Computed values

Formula, Symmetry, Case, Theory, Remark, Result
gas-phase reaction Ir(EtCp)(CO)2 → Ir(EtCp)(CO) + CO, -, -, r2SCAN-D4//PBE0-D3(BJ), not checked against measurements; a ground state's spin is unsure, enthalpy of bond dissociation at 298 K 297.4 kJ/mol
pristine TiN(100), -, "reaction Ru(tmm)(CO)3 → Ru(tmm)(CO)2* + CO* (Ru(tmm)(CO)3 = tricarbonyl(trimethylenemethane)ruthenium) at a full inhibitor layer of butyltrihydroxysilane (bound by Si(nBu)(OH)3 → SiC4H11O3* + ½ H2; 5.6 per nm²), 10 Pa gas pressure, 1.78 nm² cell", transition-state theory on rev-vdW-DF2//r2SCAN+rVV10, "not checked against measurements; a surface atom is drawn up, over an unknown barrier; from a constrained structure, not a true saddle; its electronic state is in doubt; with estimated vibrations", log10 of the rate constant from the adsorbed state in s⁻¹ at 250 °C -87.3
Rh2KAs2, I4/mmm, r2SCAN-relaxed structure, r2SCAN + SOC + Boltzmann transport with a constant mean free path, the same calculation in r2SCAN missed its lab check; so anisotropic that a polycrystal's value can lie far from the mean, "ordinary R_H at 295 K (H ∥ a, low-field limit, negative if electron-like) -6.81 ×10⁻¹⁰ m³/C; low-field ordinary Hall coeff. (295 K, B ∥ c, n-type negative) -8.08 ×10⁻¹⁰ m³/C; directionally averaged low-field Hall coefficient R_0 at T = 295 K -7.23 ×10⁻¹⁰ m³/C"
amorphous indium-gallium oxide (3:1 In:Ga), -, "In atom (bonded to 6 O; 3.98 Å from the defect) at an O vacancy (charge 0; the missing O was bonded to 3 In and 1 Ga; nearest metals In at 1.9 Å, In at 2.2 Å, In at 2.5 Å, Ga at 3.1 Å and Ga at 3.5 Å)", r2SCAN, not checked against measurements; a learned potential made the glass; it may ionize in a larger cell; includes a lasting rearrangement of the glass; with the core hole its sign may differ, initial-state contribution to the In 1s binding energy shift from the average over In atoms in the defect-free film -0.46 eV; defect-induced initial-state shift in the In 1s binding energy of the same atom -0.27 eV
low-density a-InGaZnO4 model with ρ = 4.75 g·cm⁻³, -, "O atom (bonded to 4 In at 2.08 to 2.56 Å), pristine, quenched model 1", r2SCAN, such values missed their lab check; a learned potential made the glass, C_Q(¹⁷O) 2.13 MHz; asymmetry parameter η of the electric field gradient tensor 0.59
amorphous In-Ga-Zn-O (In:Ga:Zn = 1:1:4), -, "O atom (bonded to 4 Zn; 2.97 Å from the defect) at interstitial H (charge -1; as H on metal; nearest metals Zn at 1.6 Å, Zn at 2.0 Å, Zn at 2.5 Å, Zn at 2.7 Å and Zn at 3.1 Å)", LAK on r2SCAN geometries, such values missed their lab check; a learned potential made the glass; usually not the lowest form at this charge, C_Q(¹⁷O) -1.55 MHz
single In atom on freestanding 1H-MoS2 monolayer with two adjacent S column vacancies (four S atoms missing), -, "as-landed position, N_sheet = 77 with PBC", r2SCAN+rVV10, -, "E_HOMO − E_vac (atom side) -5.49 eV; LUMO level, with the atom-side vacuum level as zero -4.89 eV"
amorphous In-Ga-Zn-O (In:Ga:Zn = 3:1:2), -, "O atom (neighbours Ga at 1.87 Å (which has 4 O), Zn at 1.96 Å (4 O), Zn at 2.04 Å (4 O), In at 2.17 Å (5 O)), melt-quench model no. 1, without defects, 1 eV smearing, energy calibration from the experimental ZnO peak position", r2SCAN with a full core hole, not checked against measurements; a learned potential made the glass, "σ_peak (O K-edge absorption, 1st of 2 peaks) 0.97 Mb; O K-edge XAS peak cross-section (peak 2 of 2) 1.01 Mb"